diamond cubic Si (Fd-3m), Bi on Si's site next to Te on Si's site by DFT (r2SCAN) => lowest total energy found for defects 3.85 Å apart minus that of the nearest pair in the +3 charge state -0.16 eV, lowest total energy found for defects 4.52 Å apart minus that of the nearest pair in the +3 charge state -0.27 eV, lowest total energy found for defects 5.45 Å apart minus that of the nearest pair in the +3 charge state -0.32 eV